| Compound | Case | Method | Remark | r(N-H) at charge 0 [Å] | Nitrogen–hydrogen harmonic stretching wavenumber, charge state 0 [cm^-1] | Anharmonic N–H stretch-mode frequency at charge state 0 [cm^-1] | Harmonic ν̃(N–D) for defect charge 0 [cm^-1] | Anharmonic N-D stretch wavenumber at charge state 0 [cm^-1] |
|---|---|---|---|---|---|---|---|---|
| an O vacancy with added NH near the interface of GeO2 on Ge(001) | 0.4 Å into the amorphous GeO2 from interface 1 | r2SCAN | one site in one model; this method missed its lab check | 1.018 | 3473 | 3326 | 2538 | 2459 |
| an O vacancy with added NH near the interface of monoclinic HfO2(001) on amorphous SiO2 | 6.2 Å into the amorphous SiO2 from interface 1 | r2SCAN | one site in one model; this method missed its lab check | 1.011 | 3562 | 3421 | 2603 | 2527 |